Simulation summary

Within DD-PBE0 on HSE06 geometries, Se on the O site (SeO) in monoclinic ZrO$_{2}$ [P2$_{1}$/c] (+1 charge state, spin-1/2, at the O site with 3 Zr neighbors at an average distance of 2.09 Å, near-C1 symmetry) (remark: this charge is never the stable one) is found to have a total net spin on oxygen atoms of 0.42 electrons, a total net spin on selenium atoms of 0.53 electrons and a total net spin on zirconium atoms of 0.05 electrons.